PBE gives ScZrPt4 (#216) (cell parameters taken from ScZrIr4) an electronic DOS in a window of about ±0.2 eV centered on the Fermi energy of 0.690 states/eV per atom. In the lab, K2S (Fm-3m) shows a = 7.39 Å (fluorite, X-ray diffraction) and a density of 1.74 g/cm³ (cubic, 298 K). LDA gives antifluorite potassium sulfide an a-axis lattice constant of 7.200 Å, a mass density of 1.962 g/cm³ and a mean nearest-neighbour (NN) spacing of 3.118 Å. PBEsol gives ZrTiS2Se2 (#6) ((100) biaxial strain, ε = -1.2%) a calculated bandgap of 0.00 eV. As measured, GeO2 (amorphous) has a formation enthalpy of -540 kJ/mol. SevenNet-0+D3(BJ) (machine-learned potential) gives GeO2 (germanium dioxide) (#20) an E_f of -1.65 eV atom⁻¹. Experiment gives MnCo2Ge (Fm-3m) an ordered moment of 3.61 μB (for Mn, spin moment, neutron scattering). PBE predicts that MnCo2Ge (#225) has an electronic DOS in a window of about ±0.2 eV centered on the Fermi energy of 0.333 states/eV per atom, an average Fermi velocity of 4.952 10⁵ m/s, an electron spin polarization in an energy window around EF of 96.34 % and a max. atomic spin moment ms of 2.973 Bohr magnetons. PBE predicts that Mo3C2P (#155) ((0001) biaxial strain, ε = +2%) has an electronic DOS in a window of about ±0.2 eV centered on the Fermi energy of 0.283 states/eV per atom, a strain energy of 13.63 meV atom⁻¹ and an avg. in-plane stress (+ = tension) of 9.551 GPa. revTPSS predicts that VPd3Ni2SiGe2 (#6) has a net magnetization of 0.18 μ_B/atom. r2SCAN gives Y3InN4 (Pm-3m) (on the lattice of Sc3InN4) a bulk elastic modulus of 360 GPa. CHGNet 0.3.0+D3(BJ) (machine-learned potential) gives Si3GeN4SeO (#1) ((100) biaxial strain, ε = -0.75%) a strain energy of 0.976 meV atom⁻¹ and an avg. in-plane stress (+ = tension) of -1.597 GPa. PBEsol gives PbPd2O3 (Cmmm) (at 12 GPa) a mean atomic volume of 12.6 Å³/atom. PBE gives MnPd2Sb (#123) (antiferromagnetic order between adjacent (110) planes) a mass density of 9.644 g/cm³ and a mean nearest-neighbour (NN) spacing of 2.842 Å. B3LYP gives PbGe3Se4 (#6) a calculated bandgap of 1.65 eV.